{"formula": "O loss from MoO((CH3)3CN)* on the Mo(110) facet giving Mo((CH3)3CN)* + O*", "xc": "harmonic transition-state theory on rev-vdW-DF2", "remark": "this method missed its lab check on barriers; a ligand is bound by another atom than usual; the saddle has no imaginary mode on a rigid slab; the barrier may be too low, as DFT didn't follow the whole path; an earlier saddle may be higher", "log10(k1/s⁻¹), forward step, T = 200 °C": 8.2, "log10(k1/s⁻¹), forward step, T = 300 °C": 9.1, "log10(k1/s⁻¹), forward step, T = 400 °C": 9.8}
{"formula": "surface reaction SiH4(ads) + Cl(ads) → SiH3(ads) + HCl(ads) on Co/Si-terminated CoSi(100)", "xc": "harmonic transition-state theory on rev-vdW-DF2", "remark": "this method missed its lab check on barriers", "log10 of the site-normalized forward rate constant in s⁻¹ at unit coverages, 200 °C": 6.0, "log10 of the site-normalized forward rate constant in s⁻¹ at unit coverages, 300 °C": 7.2, "log10 of the site-normalized forward rate constant in s⁻¹ at unit coverages, 400 °C": 8.0, "log10 kb (s⁻¹ per site, unit coverages) at 300 °C": 11.5}
{"formula": "the reaction C2H5* → CH3* + CH2* on Si-terminated NbSi2(10-12)", "xc": "harmonic transition-state theory on optB88-vdW//rev-vdW-DF2", "remark": "the same calculation in rev-vdW-DF2 missed its lab check on barriers; the surface itself rearranges", "log10(k1/s⁻¹), forward step, T = 200 °C": -6.1, "log10(k1/s⁻¹), forward step, T = 300 °C": -2.7, "log10(k1/s⁻¹), forward step, T = 400 °C": -0.3, "log10 kb (s⁻¹ per site, unit coverages) at 300 °C": -4.4}
{"formula": "reaction Mo(Cp)* → Mo* + (Cp)* on Mo/N-terminated β-Mo2N(001)", "xc": "harmonic transition-state theory on rev-vdW-DF2", "remark": "this method missed its lab check on barriers; no saddle, and the path may rise further", "log10(k1/s⁻¹), forward step, T = 200 °C": 2.5, "log10(k1/s⁻¹), forward step, T = 300 °C": 4.3, "log10(k1/s⁻¹), forward step, T = 400 °C": 5.6, "log10 kb (s⁻¹ per site, unit coverages) at 300 °C": 10.5}
{"formula": "the reaction Co(PF2)(PF3)2* → Co(PF3)2* + PF2* on Al/Co-terminated CoAl(110)", "xc": "harmonic transition-state theory on r2SCAN+rVV10//rev-vdW-DF2", "remark": "the same calculation in rev-vdW-DF2 missed its lab check on barriers; the program warned about an electronic state; the energy of spin polarization is rev-vdW-DF2's; no saddle, as the path falls straight to the products; the slab's lower magnetic state isn't used", "log10(k1/s⁻¹), forward step, T = 200 °C": 6.4, "log10(k1/s⁻¹), forward step, T = 300 °C": 7.4, "log10(k1/s⁻¹), forward step, T = 400 °C": 8.2}
{"formula": "CH3CC(O)CHC(ads) → CH3C(ads) + CCHCO(ads) on Ru(0001)", "xc": "harmonic transition-state theory on rev-vdW-DF2", "remark": "this method missed its lab check on barriers", "log10(k1/s⁻¹), forward step, T = 200 °C": 9.9, "log10(k1/s⁻¹), forward step, T = 300 °C": 10.4, "log10(k1/s⁻¹), forward step, T = 400 °C": 10.8, "log10 kb (s⁻¹ per site, unit coverages) at 300 °C": 2.5}
{"formula": "dissociation of adsorbed Ti(CH3) into adsorbed Ti and adsorbed CH3 on the Al-terminated Al3Ti(110) surface", "xc": "harmonic transition-state theory on rev-vdW-DF2", "remark": "this method missed its lab check on barriers", "log10(k1/s⁻¹), forward step, T = 200 °C": 3.3, "log10(k1/s⁻¹), forward step, T = 300 °C": 5.0, "log10(k1/s⁻¹), forward step, T = 400 °C": 6.2, "log10 kb (s⁻¹ per site, unit coverages) at 300 °C": 9.3}
{"formula": "*TiH(NH)F → *Ti(NH)F + *H on the N/Ti-terminated TiN(100) facet", "xc": "harmonic transition-state theory on optB88-vdW//rev-vdW-DF2", "remark": "the same calculation in rev-vdW-DF2 missed its lab check on barriers", "log10(k1/s⁻¹), forward step, T = 200 °C": -1.4, "log10(k1/s⁻¹), forward step, T = 300 °C": 1.1, "log10(k1/s⁻¹), forward step, T = 400 °C": 3.0, "log10 kb (s⁻¹ per site, unit coverages) at 300 °C": 9.3}
{"formula": "the reaction C2H5* + O* → C2H4* + OH* on Rh(211)", "xc": "harmonic transition-state theory on RPBE//rev-vdW-DF2", "log10 of the site-normalized forward rate constant in s⁻¹ at unit coverages, 200 °C": -0.9, "log10 of the site-normalized forward rate constant in s⁻¹ at unit coverages, 300 °C": 1.4, "log10 of the site-normalized forward rate constant in s⁻¹ at unit coverages, 400 °C": 3.0, "log10 kb (s⁻¹ per site, unit coverages) at 300 °C": -2.0}
{"formula": "*Al(C2H5)2Cl → *Al(C2H5)2 + *Cl on the Al/Sc-terminated Al3Sc(111) facet", "xc": "harmonic transition-state theory on rev-vdW-DF2", "remark": "this method missed its lab check on barriers; no saddle was found on the path", "log10(k1/s⁻¹), forward step, T = 200 °C": 11.8, "log10(k1/s⁻¹), forward step, T = 300 °C": 12.1, "log10(k1/s⁻¹), forward step, T = 400 °C": 12.3, "log10 kb (s⁻¹ per site, unit coverages) at 300 °C": 11.5, "base-10 logarithm of the reactive sticking coefficient at 300 °C": 0.0}
{"formula": "the reaction AlCl3I* → AlCl2I* + Cl* on Al-terminated γ-TiAl(110)", "xc": "harmonic transition-state theory on r2SCAN+rVV10//rev-vdW-DF2", "remark": "the same calculation in rev-vdW-DF2 missed its lab check on barriers; only an estimate, as no saddle converged; the slab's lower magnetic state isn't used", "log10(k1/s⁻¹), forward step, T = 200 °C": 5.2, "log10(k1/s⁻¹), forward step, T = 300 °C": 6.4, "log10(k1/s⁻¹), forward step, T = 400 °C": 7.3, "log10 kb (s⁻¹ per site, unit coverages) at 300 °C": 1.7}
{"formula": "the reaction cyclo[CH(SiH3)CHCHCHCH]* → (Cp)* + SiH3* on Si-terminated Mo3Si(110)", "xc": "harmonic transition-state theory on r2SCAN+rVV10//rev-vdW-DF2", "remark": "the same calculation in rev-vdW-DF2 missed its lab check on barriers", "log10(k1/s⁻¹), forward step, T = 200 °C": 10.0, "log10(k1/s⁻¹), forward step, T = 300 °C": 10.7, "log10(k1/s⁻¹), forward step, T = 400 °C": 11.2, "log10 kb (s⁻¹ per site, unit coverages) at 300 °C": 9.2, "base-10 logarithm of the reactive sticking coefficient at 300 °C": 0.0}
{"formula": "bond-breaking step CH3CH(CH3)OH* → CH3CH(CH2)OH* + H* on fluorine-precovered iridium (111), 11.6 F nm⁻²", "case": "supercell area of 1.03 nm²", "xc": "harmonic transition-state theory on r2SCAN+rVV10//rev-vdW-DF2", "remark": "the same calculation in rev-vdW-DF2 missed its lab check on clean surfaces' barriers; may be too fast, as any rise to the separated fragments isn't counted", "log10(k1/s⁻¹), forward step, T = 200 °C": 8.8, "log10(k1/s⁻¹), forward step, T = 300 °C": 9.5, "log10(k1/s⁻¹), forward step, T = 400 °C": 10.0}
{"formula": "Ni(CH2CHCH2)2* + O* -> Ni(CH2CHCH2)(CH2CHCH)* + OH* on Ni (111)", "xc": "harmonic transition-state theory on r2SCAN+rVV10//rev-vdW-DF2", "remark": "the same calculation in rev-vdW-DF2 missed its lab check on barriers", "log10 of the site-normalized forward rate constant in s⁻¹ at unit coverages, 200 °C": 5.1, "log10 of the site-normalized forward rate constant in s⁻¹ at unit coverages, 300 °C": 6.5, "log10 of the site-normalized forward rate constant in s⁻¹ at unit coverages, 400 °C": 7.6, "log10 kb (s⁻¹ per site, unit coverages) at 300 °C": 1.6}
{"formula": "the reaction P2* → 2 P* on Al-terminated RuAl(100)", "xc": "harmonic transition-state theory on RPBE//rev-vdW-DF2", "log10(k1/s⁻¹), forward step, T = 200 °C": 11.3, "log10(k1/s⁻¹), forward step, T = 300 °C": 11.5, "log10(k1/s⁻¹), forward step, T = 400 °C": 11.7, "log10 kb (s⁻¹ per site, unit coverages) at 300 °C": 0.4}
{"formula": "bond cleavage in Ta(NH3)Br* yielding Ta(NH2)Br* + H* on ε-TaN(10-11) terminated by N atoms", "xc": "harmonic transition-state theory on RPBE//rev-vdW-DF2", "log10(k1/s⁻¹), forward step, T = 200 °C": 6.4, "log10(k1/s⁻¹), forward step, T = 300 °C": 7.3, "log10(k1/s⁻¹), forward step, T = 400 °C": 8.0, "log10 kb (s⁻¹ per site, unit coverages) at 300 °C": -4.7}
{"formula": "reaction H2* → 2 H* on Si-terminated MnP-type RhSi(011) (axes b < a < c)", "xc": "harmonic transition-state theory on r2SCAN+rVV10//rev-vdW-DF2", "remark": "the same calculation in rev-vdW-DF2 missed its lab check on barriers; DFT didn't follow the whole path", "log10(k1/s⁻¹), forward step, T = 200 °C": 9.3, "log10(k1/s⁻¹), forward step, T = 300 °C": 9.4, "log10(k1/s⁻¹), forward step, T = 400 °C": 9.5, "log10 kb (s⁻¹ per site, unit coverages) at 300 °C": 6.7, "base-10 logarithm of the reactive sticking coefficient at 300 °C": -2.3}
{"formula": "Cl transfer from adsorbed SiCl4 to the Si/Ti-terminated C54-TiSi2(131) surface (unit cell with a < b < c) to give SiCl3* and Cl*", "xc": "harmonic transition-state theory on RPBE//rev-vdW-DF2", "remark": "the reactant is unbound in this method, so this means little", "log10(k1/s⁻¹), forward step, T = 200 °C": 11.2, "log10(k1/s⁻¹), forward step, T = 300 °C": 11.6, "log10(k1/s⁻¹), forward step, T = 400 °C": 11.8}
{"formula": "surface reaction H2O(ads) + Cl(ads) → HCl(ads) + OH(ads) on Al/Ir-terminated IrAl(110)", "xc": "harmonic transition-state theory on r2SCAN+rVV10//rev-vdW-DF2", "remark": "the same calculation in rev-vdW-DF2 missed its lab check on barriers; no saddle, and the path may rise further", "log10 of the site-normalized forward rate constant in s⁻¹ at unit coverages, 200 °C": 3.1, "log10 of the site-normalized forward rate constant in s⁻¹ at unit coverages, 300 °C": 4.6, "log10 of the site-normalized forward rate constant in s⁻¹ at unit coverages, 400 °C": 5.6, "log10 kb (s⁻¹ per site, unit coverages) at 300 °C": 10.7}
{"formula": "reaction HMe-amd* → Me-amd* + H* on Ni/Si-terminated NiSi(111)", "case": "HMe-amd: N,N'-dimethylacetamidine, Me-amd: N,N'-dimethylacetamidinate", "xc": "harmonic transition-state theory on r2SCAN+rVV10//rev-vdW-DF2", "remark": "the same calculation in rev-vdW-DF2 missed its lab check on barriers", "log10(k1/s⁻¹), forward step, T = 200 °C": 7.3, "log10(k1/s⁻¹), forward step, T = 300 °C": 8.4, "log10(k1/s⁻¹), forward step, T = 400 °C": 9.2, "log10 kb (s⁻¹ per site, unit coverages) at 300 °C": 3.8, "base-10 logarithm of the reactive sticking coefficient at 300 °C": 0.0}
{"formula": "cyclo[C(CH2CH3)(SiI3)CHCHCHCH]* dissociation to (EtCp)* and SiI3* over Ru/Si-terminated RuSi(110) in the CsCl structure", "xc": "harmonic transition-state theory on r2SCAN+rVV10//rev-vdW-DF2", "remark": "the same calculation in rev-vdW-DF2 missed its lab check on barriers; a lower path, on which other bonds change too, may exist; only an estimate, as no saddle converged", "log10(k1/s⁻¹), forward step, T = 200 °C": 5.1, "log10(k1/s⁻¹), forward step, T = 300 °C": 6.4, "log10(k1/s⁻¹), forward step, T = 400 °C": 7.2, "log10 kb (s⁻¹ per site, unit coverages) at 300 °C": -10.3, "base-10 logarithm of the reactive sticking coefficient at 300 °C": 0.0}
{"formula": "surface reaction CH3CHCHC_ads → CH2CHCHC_ads + H_ads on single-crystal W(110)", "xc": "harmonic transition-state theory on r2SCAN+rVV10//rev-vdW-DF2", "remark": "the same calculation in rev-vdW-DF2 missed its lab check on barriers", "log10(k1/s⁻¹), forward step, T = 200 °C": 9.0, "log10(k1/s⁻¹), forward step, T = 300 °C": 9.7, "log10(k1/s⁻¹), forward step, T = 400 °C": 10.2, "log10 kb (s⁻¹ per site, unit coverages) at 300 °C": 1.4}
{"formula": "dissociation of Al(N(CH3)2)Cl* into Al(N(CH3)2)* and Cl* on Al/Rh-terminated RhAl(110)", "xc": "harmonic transition-state theory on r2SCAN+rVV10//rev-vdW-DF2", "remark": "the same calculation in rev-vdW-DF2 missed its lab check on barriers", "log10(k1/s⁻¹), forward step, T = 200 °C": 7.1, "log10(k1/s⁻¹), forward step, T = 300 °C": 8.3, "log10(k1/s⁻¹), forward step, T = 400 °C": 9.1, "log10 kb (s⁻¹ per site, unit coverages) at 300 °C": 10.4}
{"formula": "reaction Ni(tmeda)(CH3)Cl* → Ni(tmeda)Cl* + CH3* on Al/Ni-terminated NiAl(110)", "case": "tmeda: tetramethylethylenediamine", "xc": "harmonic transition-state theory on r2SCAN+rVV10//rev-vdW-DF2", "remark": "the same calculation in rev-vdW-DF2 missed its lab check on barriers; a bond is so stretched that an adsorbate may be little more than its pieces; the saddle has no imaginary mode on a rigid slab", "log10(k1/s⁻¹), forward step, T = 200 °C": 11.9, "log10(k1/s⁻¹), forward step, T = 300 °C": 12.1, "log10(k1/s⁻¹), forward step, T = 400 °C": 12.3}
{"formula": "C2H4* → 2 CH2* on the Si-terminated TiSi(210) surface (b < c < a)", "xc": "harmonic transition-state theory on RPBE//rev-vdW-DF2", "log10(k1/s⁻¹), forward step, T = 200 °C": 0.3, "log10(k1/s⁻¹), forward step, T = 300 °C": 2.5, "log10(k1/s⁻¹), forward step, T = 400 °C": 4.1, "log10 kb (s⁻¹ per site, unit coverages) at 300 °C": 0.6, "base-10 logarithm of the reactive sticking coefficient at 300 °C": -14.3}
{"formula": "reaction Ir(cyclo[CCH2CH2CHCHCH2CH2CH])(EtCp)* → Ir(EtCp)* + cyclo[CCH2CH2CHCHCH2CH2CH]* on Si-terminated IrSi(011) (axes b < a < c)", "xc": "harmonic transition-state theory on r2SCAN+rVV10//rev-vdW-DF2", "remark": "the same calculation in rev-vdW-DF2 missed its lab check on barriers; the path may rise further; the barrier may be far too high, as the path may not begin at the reactant's lowest pose; only an estimate, as no saddle converged", "log10(k1/s⁻¹), forward step, T = 200 °C": -3.8, "log10(k1/s⁻¹), forward step, T = 300 °C": -0.5, "log10(k1/s⁻¹), forward step, T = 400 °C": 1.8, "log10 kb (s⁻¹ per site, unit coverages) at 300 °C": -10.9}
{"formula": "the reaction SiF3N(CH3)2* → N(CH3)2* + SiF3* on Si-terminated TaSi2(10-12)", "xc": "harmonic transition-state theory on optB88-vdW//rev-vdW-DF2", "remark": "the same calculation in rev-vdW-DF2 missed its lab check on barriers", "log10(k1/s⁻¹), forward step, T = 200 °C": 7.1, "log10(k1/s⁻¹), forward step, T = 300 °C": 7.9, "log10(k1/s⁻¹), forward step, T = 400 °C": 8.5, "log10 kb (s⁻¹ per site, unit coverages) at 300 °C": 3.1, "base-10 logarithm of the reactive sticking coefficient at 300 °C": -4.1}
{"formula": "reaction Al(CH3CH(CH2)CH3)(dmap)* → Al(CH3CH(CH2)CH3)* + dmap* on Al-terminated θ-CuAl2(001)", "case": "dmap: 1-dimethylamino-2-propoxide", "xc": "harmonic transition-state theory on rev-vdW-DF2", "remark": "this method missed its lab check on barriers; DFT didn't follow the whole path", "log10(k1/s⁻¹), forward step, T = 200 °C": 2.4, "log10(k1/s⁻¹), forward step, T = 300 °C": 4.2, "log10(k1/s⁻¹), forward step, T = 400 °C": 5.5, "log10 kb (s⁻¹ per site, unit coverages) at 300 °C": 5.9}
{"formula": "the reaction HCHO* → CH2* + O* on Al-terminated Al3Ta(110)", "xc": "harmonic transition-state theory on optB88-vdW//rev-vdW-DF2", "remark": "the same calculation in rev-vdW-DF2 missed its lab check on barriers", "log10(k1/s⁻¹), forward step, T = 200 °C": 11.3, "log10(k1/s⁻¹), forward step, T = 300 °C": 11.6, "log10(k1/s⁻¹), forward step, T = 400 °C": 11.9, "log10 kb (s⁻¹ per site, unit coverages) at 300 °C": -2.7, "base-10 logarithm of the reactive sticking coefficient at 300 °C": 0.0}
{"formula": "the reaction Mo(OH)Cl4* + H* → MoCl4* + H2O* on Si-terminated hexagonal MoSi2(10-11)", "xc": "harmonic transition-state theory on r2SCAN+rVV10//rev-vdW-DF2", "remark": "the same calculation in rev-vdW-DF2 missed its lab check on barriers; the surface itself rearranges; the saddle is only one stage's, and another may be higher; DFT didn't follow the whole path", "log10 of the site-normalized forward rate constant in s⁻¹ at unit coverages, 200 °C": -9.8, "log10 of the site-normalized forward rate constant in s⁻¹ at unit coverages, 300 °C": -5.8, "log10 of the site-normalized forward rate constant in s⁻¹ at unit coverages, 400 °C": -2.9, "log10 kb (s⁻¹ per site, unit coverages) at 300 °C": 5.5}